| crystal | space group | case | functional | remark | result |
|---|---|---|---|---|---|
| Ge4LaSr | I-4m2 | neutral Sr on the La site (SrLa), 30-atom cell, chemical potentials of the pure elements | r2SCAN | - | formation energy E_f 0.6 eV |
| zirconium triselenide | - | Sb at the Se position (SbSe) (3-fold site) in a sheet, 16.7% Sb substitution | WC | doubtful: the cells may differ in a second way, such as a distortion that only some of them made, so their differences needn't come from the stated change | electronic density of states near the Fermi level (within about 0.4 eV) 0.305 states/eV per atom |